DFT results

DD-r²SCANH predicts that Cl5Fr2MoO in I4mm has a calculated width of the largest electronic gap close to EF of 4.864 eV, a calculated electronic gap between occupied and empty levels of 4.864 eV and a maximum spin magnetic moment on a single atom of 0.533 Bohr magnetons. LDA predicts that the (110) facet of F6K2NaZn in Fm-3m (film thickness 5.9 Å) has a calculated energy band gap of 0.00 eV. HSE06 predicts that ZrNiZn3 in P-1 has an electronic density of states near the Fermi level (within about 0.4 eV) of 0.436 states/eV per atom. r²SCAN gives a neutral Ga vacancy in AgGa2Sc8 in C2/m (relative to the pure elements, supercell of 33 atoms) a defect formation energy of 2.03 eV. r²SCAN+SOC predicts that a neutral Mo vacancy in NbMoPt2Al4 in Pmm2 (32-atom cell) has an electronic density of states near the Fermi level (within about 0.4 eV) of 0.522 states/eV per atom. SOGGA predicts that the (001) facet of Bi2NiO6 in P4_2/mnm (film thickness 14.7 Å) has an electronic density of states near the Fermi level (within about 0.2 eV) of 0.430 states/eV per atom, a spin polarization near the Fermi level of -13.91 % and a maximum spin magnetic moment on a single atom of 0.711 Bohr magnetons. HSE06 predicts that SeTi2 in C2/m (remark: doubtful: it includes the strain energy of another functional's geometry) has a heat of formation of -0.89 eV per atom. HSE06 predicts that the (100) facet of Ca4NPd2 in I4/mmm (film thickness 7.0 Å) (remark: doubtful: the k-mesh, or the interpolation on it, may be too coarse) has an electronic density of states near the Fermi level (within about 0.2 eV) of 0.289 states/eV per atom. HSE06 predicts that the (11-20) facet of wurtzite BiIn (film thickness 9.5 Å) (remark: doubtful: it includes the strain energy of another functional's geometry) has a surface formation energy of 0.24 J/m². PET-OMAD-S (machine-learned potential) gives Ga2In2PSb3 in R-3m (remark: without LO-TO splitting) a highest-frequency Γ mode without LO–TO splitting of 172 cm-1. PBEsol gives the (001) facet of Fe2Pt2V in C2/m (film thickness 8.5 Å) (remark: doubtful) a mean NN distance of 2.550 Å, a film thickness measured between the outermost atomic centers of 7.357 Å and a smallest interatomic separation of 2.521 Å. r²SCAN gives the (001) facet of Ni4P2Ta in P4_2/mnm (film thickness 7.0 Å) an electronic density of states near the Fermi level (within about 0.2 eV) of 0.716 states/eV per atom. r²SCAN predicts that the (110) facet of AuCu3Pd2 in P4/mmm (film thickness 6.4 Å) has an electronic density of states near the Fermi level (within about 0.2 eV) of 0.325 states/eV per atom. PBEsol+DMFT predicts that the (10-11) facet of AlCo2Fe2 in R-3m (film thickness 9.9 Å) has a maximum long-time d-shell magnetic moment in the paramagnetic phase of 2.573 Bohr magnetons and a largest equal-time local magnetic moment of any d shell of 2.764 Bohr magnetons. PBEsol predicts that a Cu-for-Zn substitution in NY3Zn in Pnma (on 1 of 8 sublattice sites) has a substitution energy E_sub of 0.53 eV. PBEsol gives a (110)-oriented film of CuSc2Y (thickness ≈ 8 Å, indices referred to the ordered cell, Li substituted for the outermost Sc) an electronic density of states near the Fermi level (within about 0.2 eV) of 1.172 states/eV per atom. SevenNet-l3i5 (machine-learned potential) predicts that VMnFeCo in F-43m has a compression modulus of 149 GPa. SG4 predicts that Cs2NbCl4Br2 in I4/mmm has a heat of formation of -1.55 eV per atom. LDA predicts that A15 Nb3Te has an electronic density of states near the Fermi level (within about 0.4 eV) of 0.525 states/eV per atom. r²SCAN gives a neutral N vacancy (site 2 of 3) in ordered Zr0.125Ti0.875N in Cmmm (relative to the pure elements, supercell of 32 atoms) a defect formation energy of 3.11 eV. PBEsol predicts that AgAlO2 in I-42d has a heat of formation of -1.88 eV per atom. r²SCAN predicts that L12 GeNi3 in Pm-3m (remark: doubtful: the average over energy may be far from the value at the Fermi level itself, and can even change the other way) has an electronic density of states near the Fermi level (within about 0.4 eV) of 0.642 states/eV per atom. PBEsol predicts that IO2PbSb in Cmcm has a V/N of 21.3 Å^3/atom. SevenNet-0 (machine-learned potential) gives Nb2Pd2Pt in Cmcm a heat of formation of -0.34 eV per atom.